Simulation summary

Formula	Space group	Functional	Result
SrCa7Mn7TiO22	Cm	r2SCAN+U	plasma frequency 1.55 eV; r.m.s. Fermi speed 4.33 ×10⁵ m/s; λ × ρ_0 93.3 ×10⁻¹⁶ Ω m²; lowest free-carrier plasma energy 0.78 eV; Drude plasma energy (maximum over directions) 2.43 eV; ρ × λ (best axis) 41.1 ×10⁻¹⁶ Ω m²
cubic ScIrTe	F-43m, #216	DFT-HSE06	computed E_gap 0.12 eV
tetragonal Sr2Pt3AuGa4	P-4m2, #115	DFT-r2SCAN	plasma frequency 4.61 eV; r.m.s. Fermi speed 5.99 ×10⁵ m/s; λ × ρ_0 14.3 ×10⁻¹⁶ Ω m²; lowest free-carrier plasma energy 3.22 eV; Drude plasma energy (maximum over directions) 5.17 eV; ρ × λ (best axis) 11.2 ×10⁻¹⁶ Ω m²
Mn2GaC MAX phase	P63/mmc	DFT-r2SCAN	mean Mn Bader volume 9.8 Å3; mean Ga Bader volume 16.2 Å3; mean C Bader volume 9.3 Å3
tetragonal LaMg2Cu2	I4/mmm, #139	DFT-r2SCAN	absolute value of the nuclear quadrupole coupling constant of magnesium 4.12 MHz; Mg NQR frequency ν_NQR (highest line) 1.24 MHz; zz component of the Cu electric-field-gradient tensor in its principal axis system -4.29 ×10²¹ V/m²; (V_xx − V_yy)/V_zz at the Cu site 0.00; absolute value of the nuclear quadrupole coupling constant of copper 22.8 MHz; Cu NQR frequency ν_NQR (highest line) 11.4 MHz
tetragonal Y2Cu4AlSi3	P-4m2, #115	DFT-r2SCAN	mean Y Bader volume 14.9 Å3; mean Cu Bader volume 16.3 Å3; mean Al Bader volume 8.5 Å3; mean Si Bader volume 18.2 Å3
cubic Ti3NbN4	Pm-3m, #221	DFT-r2SCAN	average Bader charge of Ti 1.79 e; average Bader charge of Nb 2.00 e; average Bader charge of N -1.85 e
hexagonal Y2Co3Al	P6_3/mmc, #194	DFT-r2SCAN	worst-axis resistivity scaling figure of merit ρ_0 × λ 32.5 ×10⁻¹⁶ Ω m²; spin polarization of the current 15 %
triclinic C6H10N18O2	P-1, #2	DFT-HSE06	computed min. direct gap 4.04 eV; bandgap calculated with spin–orbit coupling (SOC) 3.98 eV
monoclinic C2H9N2O5PTi	P2_1/c, #14	r2SCAN+U+rVV10	in-plane electron effective mass 2.7 m_e; electron density-of-states effective mass 6.5 m_e; N_c at 300 K 4.1e+20 per cm³; gap to the next-higher conduction band 0.00 eV; m_h* 4.7 m_e; in-plane hole effective mass 3.5 m_e
orthorhombic Fe3Al2B2	Cmmm, #65	DFT-r2SCAN	elastic stiffness constant C11 361 GPa; elastic stiffness constant C12 107 GPa; elastic stiffness constant C13 109 GPa; elastic stiffness constant C22 232 GPa; elastic stiffness constant C23 113 GPa; elastic stiffness constant C33 339 GPa
Rb2GeSe3	C2/m	DFT-HSE06	computed E_gap 2.45 eV